Q: What does ωB97M-V//r2SCAN+rVV10 with a CCSD(T) cluster correction give for the reaction O-H* + O-AlMe2* → (O)2AlMe* + CH4 (later ligand exchange; following O-H* + AlMe3 → O-AlMe2* + CH4; the grafted Al is bonded to one O and one OH of the surface) on amorphous SiO2 surface with an OH density of 4.1 nm⁻² (1.45 nm² cell) (remark: r2SCAN+rVV10 missed its lab check on barriers; a higher saddle may lie on the way; one patch of a glass that a learned potential made)?
A: The activation energy is 0.69 eV and the energy barrier of the reverse surface reaction, from adsorbed products is 1.74 eV.